Calculated properties

With MS2, we obtain for hexagonal KInO₂ [P6₃/mmc, no. 194] (remark: doubtful: it includes the strain energy of another functional's geometry) an E_f of -1.64 eV atom⁻¹.